DFT results

Within PBE0-D3(BJ)//ωB97X-D3(BJ), the gas-phase dissociation AlH2(nPr) → AlH2 + nPr (remark: not checked against measurements) is found to have a BDE(0 K) of 3.10 eV.

Within ωB97M-V//ωB97X-D3(BJ), F atom loss from gaseous TeO₂F to form TeO₂ (remark: not checked against measurements) is found to have a BDE(0 K) of 2.58 eV.

Within B2GP-PLYP-D3(BJ)//ωB97X-D3(BJ), the gas-phase dissociation SiH3(nBu) → SiH3 + nBu (remark: not checked against measurements) is found to have a BDE(0 K) of 3.55 eV.

Within CCSD(T)//ωB97X-D3(BJ), Cl atom loss from gaseous ScCl₃ to form ScCl₂ (remark: not checked against measurements) is found to have a BDE(0 K) of 5.46 eV.

the gas-phase dissociation IrCp(CO)(N2) → IrCp(N2) + CO was studied in B2GP-PLYP-D3(BJ)//ωB97X-D3(BJ) (remark: not checked against measurements), where its BDE(0 K) equals 3.09 eV.

the reaction (CF₃CO)₂O(g) → CF₃C(O)OCO(g) + CF₃(g) (parent molecule: trifluoroacetic anhydride) was studied in r²SCAN-D4//ωB97X-D3(BJ) (remark: not checked against measurements), where its BDE(0 K) equals 3.48 eV.

Within B2GP-PLYP-D3(BJ)//ωB97X-D3(BJ), the gas-phase dissociation CoCl2(OH2) → CoCl(OH2) + Cl (remark: not checked against measurements; spin-contaminated) is found to have a BDE(0 K) of 3.72 eV.

Within r²SCAN-D4//ωB97X-D3(BJ), F atom loss from gaseous ZrF(OH) to form Zr(OH) (remark: not checked against measurements; a ground state's spin is unsure) is found to have a BDE(0 K) of 6.87 eV.

the gas-phase dissociation SeCl(OEt) → SeCl + OEt was studied in ωB97M-V//ωB97X-D3(BJ) (remark: not checked against measurements; a structure keeps a stray imaginary mode), where its BDE(0 K) equals 2.25 eV.

the gas-phase dissociation ReI3 → ReI2 + I was studied in B2GP-PLYP-D3(BJ)//ωB97X-D3(BJ) (remark: not checked against measurements), where its BDE(0 K) equals 2.37 eV.

Cl atom loss from gaseous SiFClI to form SiFI was studied in ωB97M-V//ωB97X-D3(BJ) (remark: not checked against measurements), where its BDE(0 K) equals 2.73 eV.

H atom loss from gaseous FeH(CO)₄ to form Fe(CO)₄ was studied in B2GP-PLYP-D3(BJ)//ωB97X-D3(BJ) (remark: not checked against measurements; a ground state's spin is unsure; spin-contaminated), where its BDE(0 K) equals 3.09 eV.

the gas-phase dissociation Hf(MeCp) → Hf + MeCp was studied in ωB97M-V//ωB97X-D3(BJ) (remark: not checked against measurements; an atom's spin-orbit lowering may be too small), where its BDE(0 K) equals 4.14 eV.

Within B2GP-PLYP-D3(BJ)//ωB97X-D3(BJ), Br atom loss from gaseous GeCl₂Br₂ to form GeCl₂Br (remark: not checked against measurements) is found to have a BDE(0 K) of 3.15 eV.

the gas-phase dissociation TeMe(SMe) → Te(SMe) + CH3 was studied in ωB97M-V//ωB97X-D3(BJ) (remark: not checked against measurements), where its BDE(0 K) equals 2.14 eV.

the gas-phase dissociation Ge(vinyl) → Ge + C2H3 was studied in ωB97M-V//ωB97X-D3(BJ) (remark: not checked against measurements; an atom's spin-orbit lowering may be too small), where its BDE(0 K) equals 3.01 eV.

Br atom loss from gaseous MoCl₂Br₃ to form MoCl₂Br₂ was studied in r²SCAN-D4//ωB97X-D3(BJ) (remark: not checked against measurements), where its BDE(0 K) equals 1.44 eV.

the gas-phase dissociation SnH2(OMe2) → SnH(OMe2) + H was studied in B2GP-PLYP-D3(BJ)//ωB97X-D3(BJ) (remark: not checked against measurements), where its BDE(0 K) equals 2.66 eV.

Within ωB97M-V//ωB97X-D3(BJ), the gas-phase dissociation GaH2Br → GaHBr + H (remark: not checked against measurements) is found to have a BDE(0 K) of 3.28 eV.

the gas-phase dissociation ZrCp2Me → ZrCpMe + Cp was studied in B2GP-PLYP-D3(BJ)//ωB97X-D3(BJ) (remark: not checked against measurements), where its BDE(0 K) equals 4.88 eV.

Within B2GP-PLYP-D3(BJ)//ωB97X-D3(BJ), the gas-phase dissociation MoH2Cl2 → MoH2Cl + Cl (remark: not checked against measurements) is found to have a BDE(0 K) of 4.03 eV.

the gas-phase dissociation SiMe2(vinyl) → SiMe2 + C2H3 was studied in r²SCAN-D4//ωB97X-D3(BJ) (remark: not checked against measurements), where its BDE(0 K) equals 3.25 eV.

the gas-phase dissociation GaCl2(dmae) → GaCl(dmae) + Cl (dmae: 2-dimethylaminoethoxo) was studied in ωB97M-V//ωB97X-D3(BJ) (remark: not checked against measurements), where its BDE(0 K) equals 4.56 eV.

Within r²SCAN-D4//ωB97X-D3(BJ), the gas-phase dissociation HfI(NMe2)3 → Hf(NMe2)3 + I (remark: not checked against measurements) is found to have a BDE(0 K) of 4.24 eV.

Within ωB97M-V//ωB97X-D3(BJ), the reaction Co(CO)(NO)(PH₃)(g) → Co(CO)(NO)(g) + PH₃(g) (remark: not checked against measurements; spin-contaminated) is found to have a BDE(0 K) of 1.07 eV.

Within B2GP-PLYP-D3(BJ)//ωB97X-D3(BJ), H atom loss from gaseous SiHBrI₂ to form SiBrI₂ (remark: not checked against measurements) is found to have a BDE(0 K) of 3.47 eV.

H atom loss from gaseous PH(SiH₃) to form P(SiH₃) was studied in CCSD(T)//ωB97X-D3(BJ) (remark: not checked against measurements), where its BDE(0 K) equals 3.22 eV.

the gas-phase dissociation SiMeF3 → SiF3 + CH3 was studied in CCSD(T)//ωB97X-D3(BJ) (remark: not checked against measurements), where its BDE(0 K) equals 4.37 eV.

Within B2GP-PLYP-D3(BJ)//ωB97X-D3(BJ), Cl atom loss from gaseous GeCl₂(PH₃) to form GeCl(PH₃) (remark: not checked against measurements) is found to have a BDE(0 K) of 3.89 eV.

O atom loss from gaseous WO₃ to form WO₂ was studied in CCSD(T)//ωB97X-D3(BJ) (remark: not checked against measurements), where its BDE(0 K) equals 6.11 eV.

Within r²SCAN-D4//ωB97X-D3(BJ), the gas-phase dissociation TiH(NHMe)3 → Ti(NHMe)3 + H (remark: not checked against measurements) is found to have a BDE(0 K) of 2.80 eV.

Within PBE0-D3(BJ)//ωB97X-D3(BJ), the gas-phase dissociation Nb(NMe2)2 → Nb(NMe2) + NMe2 (remark: not checked against measurements) is found to have a BDE(0 K) of 3.43 eV.